DFT results

CsCl-type IrAl(110) with a flat, clean surface, 101 Å² surface cell by PBEsol + Boltzmann transport (remark: the same calculation in r2SCAN missed its lab check on pure metals) => 1 - p (0 for a specular surface) 0.233, current-direction-averaged slope of film resistivity versus inverse thickness per surface, thick-film limit 9.51 μΩ cm nm, dρ/d(1/t) per surface in the thick-film limit, J ∥ [001] 1.03 μΩ cm nm, dρ/d(1/t) per surface in the thick-film limit, J ∥ [1-10] 17.75 μΩ cm nm, pre-relaxation diffuseness 1 - p of electron scattering (0 if perfectly specular) 0.246, excess resistivity × film thickness per surface, thick-film limit, assuming completely diffuse surface scattering 40.83 μΩ cm nm
CO adsorbed on Si0.5Ge0.5(100)-(2×1), with one H on each dimer atom, coverage 0.82 per nm², intact by RPBE-D3//r²SCAN+rVV10 (remark: not checked against measurements; one random arrangement of the alloy; at best metastable, as a reacted form is lower in r2SCAN+rVV10) => E<sub>ads</sub> (negative for stable adsorption) -0.14 eV
pristine Mo(110), reaction Mo(MeCp)(CO)2(NO) → Mo(MeCp)(CO)2(NO)* (between the inhibitors; Mo(MeCp)(CO)2(NO) = dicarbonyl(methylcyclopentadienyl)(nitrosyl)molybdenum) at a full inhibitor layer of (dimethylamino)trimethylsilane (bound by SiMe3(NMe2) → SiC5H14N* + ½ H2; 2.0 per nm²), 1.54 nm² supercell by r²SCAN+rVV10 (remark: not checked against measurements; the inhibitors move aside, over an unknown barrier; the top may be a constrained point on the way into the layer) => energy of the transition state with respect to the separated reactants -0.26 eV, ΔE‡ (from the adsorbed state) 0.28 eV
In-Zn-O in the amorphous phase (In:Zn at. ratio 1:1), O atom (neighbours Zn at 2.03 Å (which has 4 O), In at 2.17 Å (5 O), In at 2.31 Å (4 O), In at 2.49 Å (5 O); 3.02 Å from the defect) at an O vacancy (charge +1; the missing O was bonded to 2 In and 1 Zn; nearest metals In at 2.0 Å, Zn at 2.1 Å, In at 2.3 Å, In at 3.1 Å and Zn at 3.8 Å) by HSE06 on r²SCAN geometries (remark: not checked against measurements; a learned potential made the glass; it may ionize in a larger cell; this form is never the stable one in HSE06) => oxygen-17 isotropic hyperfine coupling (HFC) -66.1 MHz, ¹⁷O HFC tensor principal value of least magnitude -54.7 MHz, intermediate-magnitude ¹⁷O A-tensor principal component -54.9 MHz, principal value of A(¹⁷O) with the largest magnitude -88.7 MHz
Sn segregant at the Al-terminated Mo(110)/α-Al<sub>2</sub>O<sub>3</sub>(0001) coincidence interface, 0.77 nm² of interface per solute atom, surface cell ratio 11:4, relative rotation 7.1°, residual Al<sub>2</sub>O<sub>3</sub> strain 2.4% / -3.9% by r2SCAN (remark: this method missed its lab check; an idealized interface, with no sites tried inside the Al2O3; the cell's two interfaces act on each other across the thin layer) => Δ(2γ_int) per solute atom in the Rice-Wang model, solute on the Mo fracture surface (negative = embrittling) -1.80 eV, Δ(2γ_int), solute on the Mo fracture surface -0.37 J m-2
crystalline SiGe (F-43m) containing 6.25 In_Si impurities per hundred Si sites (1.5×10²¹ cm⁻³), ordered alloy, neutral dopants in a periodic supercell, undoped r2SCAN lattice parameters, without SOC by TASK on r²SCAN geometries (remark: not checked against measurements) => energy difference between the valence band edge and the Fermi level (E<sub>v</sub> − E<sub>F</sub>) 0.440 eV, depth of the Fermi level below the CBM 1.366 eV
R-stacked bilayer of trigonal prismatic WSe<sub>2</sub> with the top-layer anions directly above the bottom-layer metal atoms, site order: bottom to top, uppercase = anion by rev-vdW-DF2 (remark: not checked against measurements) => electrostatic potential step Δφ across the slab (vacuum above minus below) -53.3 mV, interlayer shear mode frequency in the rigid-layer approximation 14.9 cm-1, rigid-layer LBM frequency 25.4 cm-1, valence-band splitting Δ<sub>v</sub>(K) between the two highest bands 61 meV, change in average atomic-site electrostatic potential from the bottom layer to the top layer -51.4 mV
wurtzite GaN containing 25 at.% lanthanum relative to total cations, stress-free, Ga<sub>36</sub>La<sub>12</sub>N<sub>48</sub> SQS supercell, one configuration, monodomain by LDA (remark: not checked against measurements) => piezoelectric modulus e<sub>33</sub> 1.18 C/m², piezoelectric modulus e<sub>31</sub> -0.85 C/m², piezoelectric modulus e<sub>15</sub> -0.60 C/m², substrate-clamped piezoelectric coefficient (e<sub>31</sub>,f) -1.35 C/m²
clean W(110) surface versus an a-SiO<sub>2</sub> surface with 4.1 OH groups per nm², initial uptake of (cyclopentadienyl)tris(dimethylamido)hafnium after the inhibitor 2,2,6,6-tetramethyl-3,5-heptanedione (enol) (100 Pa; a layer with a one-molecule gap in each cell wherever it stays), precursor pressure of 10 Pa by transition-state theory on rev-vdW-DF2//r²SCAN+rVV10 (no better than guessing on published processes) (remark: this method missed its lab check on sticking probabilities; first steps on ideal surfaces, not a film's selectivity; one patch of a glass that a learned potential made; the slab has a lower form; this approach missed its lab check on selectivity; uptake on SiO2 is rough; uptake on W(110) may be too high) => log10[uptake rate on W(110) / uptake rate on SiO<sub>2</sub>] at 150 °C 0.0, log10[uptake rate on W(110) / uptake rate on SiO<sub>2</sub>] at 250 °C 0.0, log10[uptake rate on W(110) / uptake rate on SiO<sub>2</sub>] at 350 °C 0.0
pristine (-111) facet of m-ZrO<sub>2</sub>, Cl atom (in Cl4Si2; bonded to Si, and to Zr of the surface) of reacted Si2Cl6 (split into Cl4Si2 (on O and Zr) and 2 × Cl (on Zr)), adsorbed at a surface density of 0.75 × 10¹⁴ per cm² by HSE06 ΔSCF on r²SCAN+rVV10 geometries (remark: its lab check passed, but had no case like this; other products may be lower) => Cl 2p3/2 binding energy (referenced to the vacuum level of the adsorbate-free surface, calibrated to one measured line) 205.64 eV
gas-phase reaction InH3 + NH3 → InH2(NH2) + H2 by r²SCAN-D4//PBE0-D3(BJ) (remark: not checked against measurements; the barrier from the reactants' complex may be much higher) => enthalpy of activation at 298 K (one step, relative to separated reactants) 54.7 kJ/mol
wurtzite Al<sub>0.67</sub>Sc<sub>0.33</sub>N(0001) capacitor with short-circuited Al(111) electrodes, 8 cation planes thick, ordered alloy with zigzag chains of the rarer cation, fcc Al strained to fit the film, abrupt single-domain model, with 1/3 N added for each outermost cation at its top interface, polarized away from the top interface, at the interface that the polarization points toward by r²SCAN+rVV10 (remark: not checked against measurements; an electrode reconstructed) => vertical distance between the outermost film cations and the electrode's surface plane 2.69 Å, electrode rumpling (first atomic layer) 0.14 Å, net charge of the nearer electrode half by Bader partitioning, normalised to interface area -2.73 e/nm², mean Bader charge q<sub>Bader</sub> of the film's outermost N -2.24 e, largest outward offset of the film's N from its terminal cation layer -0.52 Å
HfZrO4 (Pc), Pt on Hf's site, an ordered alloy, in its lowest form at each charge by r2SCAN (remark: not checked against measurements) => donor level (1+/0) above E<sub>v</sub> 0.48 eV, pressure coefficient of the energy separation from the VBM up to the (+1/0) level -3 meV/GPa, pressure coefficient of the depth of the (+1/0) charge transition level below the conduction band edge 16 meV/GPa
a parallel bilayer of InSe in AbbA BccB stacking, under a vertical pressure of 8 GPa, sites lettered from the bottom, anions in capitals by optB86b-vdW (remark: not checked against measurements; sensitive to the choice of valence shells) => interlayer distance between facing atomic planes 2.352 Å
CH on F/Ir(111) at an F precoverage of 9.7 atoms/nm², surface cell area 1.03 nm² by rev-vdW-DF2 => shortest C–Ir bond length between adsorbate and surface 2.00 Å, intramolecular C–H bond length of the adsorbed species 1.10 Å
Si(100)-(2×1), with one OH and one H on each dimer, and every OH on the same side of the row, surface Si atom (bonded to O and 2 Si, and to C of the adsorbate; 1.4 Å below the adsorbate-free surface's top heavy atom) beside reacted 3-hexyne (inserted into a surface Si-Si bond), coverage 0.85 per nm² by PBEsol ΔSCF on r²SCAN+rVV10 geometries (remark: other products may be lower) => Si 2p3/2 binding energy (referenced to the vacuum level of the adsorbate-free surface, calibrated to one measured line) 104.70 eV, Si 2p3/2 CLS relative to the substrate component 0.99 eV
the gas-phase reaction MoCl5 + SiH(NH2)3 → MoHCl4 + SiCl(NH2)3, second reactant: a molecular model of a hydride on nitride; surface modeled: silicon nitride by PW6B95-D3(BJ)//ωB97X-D3(BJ) (remark: not checked against measurements) => ΔH‡(298 K) relative to separated reactants on the doublet surface -14.7 kJ/mol
In-Ga-O in the amorphous phase (In:Ga at. ratio 1:1), Ga atom (neighbours O at 1.90, 1.92, 1.94 and 1.97 Å; H at 1.68 Å; nearest metal Ga at 3.11 Å; 1.68 Å from the defect) at an O vacancy holding two H (charge 0; as two H on metals; the missing O was bonded to 1 In and 2 Ga; nearest metals Ga at 1.8 Å, In at 2.1 Å, Ga at 2.9 Å, Ga at 3.0 Å and Ga at 3.3 Å) by HSE06 on r²SCAN geometries (remark: such values missed their lab check; a learned potential made the glass; includes a lasting rearrangement of the glass) => NQCC C_Q for Ga-71 23.8 MHz, asymmetry parameter of the nuclear quadrupole interaction 0.58
interstitial H in amorphous In-Ga-Zn-O with an In:Ga:Zn atomic ratio of 4:2:3, model 1 (168 atoms/cell) by DD-PBE0 + transition-state theory with r²SCAN prefactors (remark: a learned potential made the glass; the activation energy is too high, to judge by measurements; the highest saddle's energy is only estimated) => log10 of the defect diffusion coefficient in cm²/s for charge state +1 at 100 °C -21.5, log10 of the defect diffusion coefficient in cm²/s for charge state +1 at 200 °C -17.0, log10 of the defect diffusion coefficient in cm²/s for charge state +1 at 300 °C -14.0, log10 of the defect diffusion coefficient in cm²/s for charge state +1 at 400 °C -12.0
a 2-atom Cu cluster on bare ZrN(100), lowest flat-lying form by r²SCAN+rVV10 => smallest Cu-Cu separation within the cluster 2.31 Å, min. distance to a surface nitrogen atom 1.94 Å, cluster charge by Bader (QTAIM) partitioning -0.44 e, net Hirshfeld spin moment of the cluster 0.0 μ_B, adhesion energy relative to the free cluster frozen in its supported geometry (positive = bound) 3.50 eV
In<sub>2</sub>O<sub>3</sub> with an amorphous structure, O atom (bonded to 4 In at 2.20 to 2.30 Å), quenched structure 3, no defects by LAK on r²SCAN geometries (remark: such values missed their lab check; a learned potential made the glass) => NQCC C_Q for ¹⁷O 3.24 MHz
RuO<sub>4</sub> on H/Ru(0001) at an H precoverage of 11.8 atoms/nm², surface cell area 1.02 nm² by RPBE//rev-vdW-DF2 (remark: the same calculation in rev-vdW-DF2 missed its lab check on clean surfaces; it may split as it lands; an adsorbed state may be short-lived; a ligand has nearly left the adsorbed molecule) => ΔE<sub>ads</sub> relative to the clean surface (positive = weaker adsorption) 1.19 eV
amorphous Zr2Al2O7, reaction Al-O + H2O → Al-OH + H-O of one molecule with one Al-O bond, at one 1.81 Å bond picked as typical, with the attacked Al bonded to 5 O, and the leaving O to 1 Al and 2 Zr at angles of 112° and 133° to the bond by r²SCAN+rVV10 (remark: barely checked against measurements; a learned potential made the glass; other bonds change too; probably about 0.2 eV too low, to judge by coupled cluster on molecules; the search is unsure in glasses with a metal; includes the molecule's move from another atom, where it may react more easily; the attacked bond doesn't fully break; a higher saddle may lie on the way) => energy barrier relative to the most stable pre-reaction complex at the bond 0.42 eV
CH overlayer on the Si-terminated (011) face of PtSi (b < a < c axis setting), surface cell area 1.58 nm² by rev-vdW-DF2 (remark: not checked against measurements; the surface itself rearranges) => ΔE<sub>f</sub> per adsorbate at 7.6 nm^-2 vs. CH<sub>4</sub>(g) and H<sub>2</sub>(g), mean 1.80 eV, ΔE<sub>f</sub> per adsorbate at 8.2 nm^-2 vs. CH<sub>4</sub>(g) and H<sub>2</sub>(g), mean 1.87 eV, ΔE<sub>f</sub> per adsorbate at 10.1 nm^-2 vs. CH<sub>4</sub>(g) and H<sub>2</sub>(g), mean 1.96 eV